monoclinic C3Hf6N2O(100) surface [C2/m, monoclinic], film thickness 13.7 Å | DFT-LDA | density of states within about 0.2 eV of the Fermi energy 0.237 states/eV per atom
rhombohedral PdRh2Ru(11-20) surface [R-3m, rhombohedral], film thickness 9.4 Å | r²SCAN | density of states within about 0.2 eV of the Fermi energy 1.308 states/eV per atom
WMoGe4 [P4/mmm], (110) surface, 11.7 Å film | DFT-LDA | density of states within about 0.2 eV of the Fermi energy 0.649 states/eV per atom
monoclinic NiPd3Se8 [C2/m, monoclinic], nanosheet, number of layers: 2 | DFT-LDA | density of states within about 0.2 eV of the Fermi energy 0.436 states/eV per atom
orthorhombic CaCu2Mg5 [Immm, orthorhombic] | r²SCAN | density of states within about 0.2 eV of the Fermi energy 0.447 states/eV per atom
tetragonal AlNbNi2(110) surface [P4/mmm, tetragonal], film thickness 17.6 Å | DFT-LDA | density of states within about 0.2 eV of the Fermi energy 0.676 states/eV per atom
Cu2MgSc, film with its surfaces parallel to the (10-10) planes, about 11 Å thick, orientation given in the ordered crystal's axes, with palladium in place of the outermost copper | r²SCAN | density of states within about 0.2 eV of the Fermi energy 0.597 states/eV per atom
GeNi3Si2, film with its surfaces parallel to the (001) planes, t_film ≈ 8 Å, surface ∥ parent {101}_tet, Pd replacing the outermost Ni | HSE12s | density of states within about 0.2 eV of the Fermi energy 0.372 states/eV per atom
Y3NiZn2Al3 [P-62m] | HISS | density of states within about 0.2 eV of the Fermi energy 0.428 states/eV per atom
Al2NiSc, film with its surfaces parallel to the (001) planes, approximately 13 Å thick, with Zn on the outermost Al sites | r²SCAN (remark: doubtful: the average over energy may be far from the value at the Fermi level itself, and can even change the other way) | density of states within about 0.2 eV of the Fermi energy 0.560 states/eV per atom
TaVB3 [Cmcm] | HSE | density of states within about 0.2 eV of the Fermi energy 0.264 states/eV per atom
Pd3Ag2S [P4132], (001) surface, 3.6 Å film | GGA-PBEsol | density of states within about 0.2 eV of the Fermi energy 0.474 states/eV per atom